Within PBEsol, Li2NbSe2 (space group No. 42) is found to have an energy of formation of -0.6 eV/atom. Within PBEsol, RbNaCO3 (space group No. 156) (ε_[0001] = -1.5%, uniaxial) is found to have an energy relative to the unstrained cell of 0.409 meV/atom and a uniaxial stress, positive in tension of -0.459 GPa. RuFe (space group Pm-3m) was studied in PET-OMat-S (machine-learned potential), where its bulk modulus equals 183 GPa. Mg4Zn3O7 (space group Imm2) (+1% biaxial strain in the (010) plane) was studied in PBE, where its mean electron mass equals 0.27 m_e. Ca2AsCl (space group No. 156) was studied in PBEsol, where its bulk modulus equals 36 GPa. Ca4InBi (space group No. 99) was studied in PET-MAD-S 1.6 (machine-learned potential), where its shear modulus (Hill average) equals 16.77 GPa, its Young's modulus (Hill average) equals 42.13 GPa, its elastic constant C11 equals 37.13 GPa, its elastic constant C12 equals 21.02 GPa, its elastic constant C13 equals 21.12 GPa and its elastic constant C33 equals 67.05 GPa. Within PBE+D3, SnSiS4 (space group No. 5) is found to have a theoretical smallest direct gap of 1.666 eV. SnCO4 (space group No. 9) (ε_biax = +1% in the (001) plane) was studied in PET-MAD-S 1.6+D3(BJ) (machine-learned potential), where its energy relative to the unstrained cell equals 0.844 meV/atom and its mean in-plane stress, positive in tension equals 1.135 GPa. AlPS2Te2 (space group No. 5) (ε_biax = -1.5% in the (001) plane) was studied in PBE+D3(BJ), where its volume equals 28 Å³/atom. Within PBEsol, TaVO5 (space group No. 11) (at 6 GPa) is found to have a hole mass (harmonic mean over directions) of 2.474 m_e. Within r2SCAN, Ca3Hg2 (space group No. 127) is found to have a volume of 30 Å³/atom. Ga4NP2Sb (space group No. 115) was studied in PBE, where its energy of formation equals -0.1 eV/atom.